DFT results

Calculations on Na2CaHfTe4 (P2/m) with DFT-LDA yield a lowest ω_opt(Γ) (< 0 if imaginary) of 42.48 cm^-1.